We ran r²SCAN on La3Ru8B6 (Fmmm) (remark: has imaginary modes) and found that its minimum phonon frequency (negative if imaginary) is -37 1/cm and its maximum phonon wavenumber is 663 1/cm.